DFT results

crystal & symmetry & case & method & density of states within about 0.2 eV of the Fermi energy [states/eV per atom] \\
\hline
ScAgAs₂(101) surface & P4/nmm & 10.7 Å thick film & PBEsol & 0.425 \\
Pt₃NiAl₅(11-20) surface & P3m1 & 6.2 Å thick film & PBEsol & 0.547 \\